Simulation summary

ScTaO4 [I-4m2]
functional: SevenNet-l3i5 (machine-learned potential)
remark: without LO-TO splitting
top optical phonon: 658 cm⁻¹